{"formula": "tetragonal In₂GaP₃", "sg": "I4̄m2", "case": "-2.25% biaxial strain in the (001) plane", "xc": "mBEEF", "energy relative to the unstrained cell [meV/atom]": 9.166, "mean in-plane stress, positive in tension [GPa]": -3.065}